We ran SevenNet-0 (machine-learned potential) on ZnMgO2 [Cm, No. 8] and found that its atomic volume is 12 Å³/atom.
We ran LDA on Al3Ga3N2P4 [Cm, No. 8] (biaxial ε∥ = +0.8%, (010) plane) and found that its atomic volume is 17 Å³/atom.